Calculated properties

## monoclinic ZrSn2Cl8 (zirconium tin chloride) (C2/m)
r2SCAN+rVV10 results
effective hole mass parallel to b: 1.1 m₀
mh at 7° to the (100) plane normal: 1.1 m₀
hole effective mass at 7° from the c axis: 2.3 m₀

## orthorhombic CsK2HgCl5 (cesium potassium mercury chloride) (Immm)
r2SCAN+rVV10 results
hole effective mass along the a axis: 0.45 m₀
effective hole mass parallel to b: 2.8 m₀

## tetragonal Cd2SbCl (I-42d)
r2SCAN+rVV10 results
effective mass of holes in the a–b plane: 2.7 m₀
mh* along c: 0.77 m₀

## orthorhombic BiMg2O2(AsO4) (Cmcm)
DFT-r2SCAN results
hole effective mass along the a axis: 1.6 m₀
mh* along c: 4.5 m₀
effective hole mass parallel to b: 17 m₀

## orthorhombic Pa2VO6 (protactinium vanadium oxide) (Pnnm)
DFT-r2SCAN results
effective hole mass parallel to b: 6.5 m₀
mh* along c: 15 m₀
hole effective mass along the a axis: 31 m₀

## rhombohedral AgIn(SeO4)2 (R-3)
DFT-r2SCAN results
effective mass of holes in the a–b plane: 3.0 m₀

## orthorhombic NpBr3Cl (Pmma)
r2SCAN+rVV10 results
effective hole mass parallel to b: 3.1 m₀
mh* along c: 38 m₀
hole effective mass along the a axis: 39 m₀

## trigonal AgAuF6 (silver gold fluoride) (P312)
DFT-r2SCAN results
effective mass of holes in the a–b plane: 3.6 m₀
mh* along c: 0.81 m₀

## hexagonal RaMn(CO3)F2 (P63/m)
r2SCAN+U results
mh* along c: 29 m₀

## monoclinic BaUO2(PO4)F (P21/c)
DFT-r2SCAN results
hole effective mass along the a axis: 3.8 m₀
effective hole mass parallel to b: 16 m₀
effective mass of holes along c*: 32 m₀

## monoclinic C12N2Br2F8 (P21/c)
r2SCAN+rVV10 results
effective hole mass parallel to b: 39 m₀

## monoclinic RbNaAgCl3 (rubidium sodium silver chloride) (P21/m)
r2SCAN+rVV10 results
effective hole mass parallel to b: 1.3 m₀